DFT results

an O dangling bond (backed by one Si) near the interface of amorphous SiO2 on monolayer MoS2, 0.7 Å into the amorphous SiO2 from interface 2 by r2SCAN+rVV10 (remark: one site in one model; includes a wider rearrangement of the stack; the defect moves or rebonds away from this site; the same calculation in HSE06 missed its lab check) => trap level Et(+1/-1) measured from EV of the MoS2 monolayer 0.56 eV
interstitial O near the interface of amorphous HfO2 on monolayer MoS2, 0.1 Å into the monolayer MoS2 from interface 2, bonded to 3 Hf at charge +2, bonded to 3 Hf at charge -2 by TASK (remark: one site in one model; includes a wider rearrangement of the stack; the defect moves or rebonds away from this site; the same calculation in HSE06 missed its lab check) => trap level Et(+2/0) measured from EV of the MoS2 monolayer 0.24 eV
interstitial hydrogen near the interface between amorphous Al2O3 and monolayer MoS2, 0.4 Å into the monolayer MoS2 from interface 1, bonded to 1 O at charge +1, bonded to 1 S at charge -1 by HSE06+D3(BJ) (remark: one site in one model; a metastable level; includes a wider rearrangement of the stack; this method missed its lab check) => trap level Et(0/-1) measured from EV of the MoS2 monolayer 1.87 eV, (0/-1) CTL below the CBM of monolayer MoS2 0.25 eV, (0/-1) charge transition level above the a-Al2O3 VBM 2.40 eV, separation between the amorphous Al2O3 conduction-band edge and the 0/-1 trap level, EC − Et 3.03 eV
S monovacancy near the interface of h-BN-capped monolayer MoS2, 1.5 Å into the monolayer MoS2 from interface 1 by r2SCAN+rVV10 (remark: one site in one model; one charge is only metastable; includes a wider rearrangement of the stack; a broken-symmetry spin state; the same calculation in HSE06 missed its lab check) => trap level Et(-1/-2) measured from EV of the MoS2 monolayer 2.04 eV